DFT results

Crystal & Symmetry & Case & Method & Remark & Result \\
\hline
GaSb & F-43m & recoiling Ga atom, bonded to 4 Sb, 144-atom cell at 0 K, kicked about 3° off [100], 53° from pointing at a bonded neighbour, on a line that passes 2.0 Å from the Sb atom 4.7 Å ahead, one trajectory after a recoil of 13.1 eV & r²SCAN molecular dynamics & - & recoil atom kinetic energy after 655.84 fs 0.12 eV; recoil atom kinetic energy after 978.34 fs 0.40 eV; recoil atom kinetic energy after 1465.84 fs 0.32 eV \\
WSe$_2$ & - & Se primary knock-on atom (PKA), 2H polytype, bonded to 3 W, 150-atom supercell at 0 K, r2SCAN+rVV10 lattice, recoil along [-0.11 -0.89 1 -0.55], 104° off a bond direction, passing 1.2 Å from the Se atom 4.9 Å ahead, single trajectory at 11.9 eV recoil & r²SCAN molecular dynamics & may be off, as a trajectory didn't conserve energy well & recoil atom kinetic energy after 60.92 fs 2.94 eV; recoil atom kinetic energy after 95.43 fs 0.88 eV; recoil atom kinetic energy after 139.47 fs 0.87 eV; recoil atom kinetic energy after 206.97 fs 0.32 eV; recoil atom kinetic energy after 311.97 fs 0.47 eV; recoil atom kinetic energy after 461.97 fs 0.16 eV \\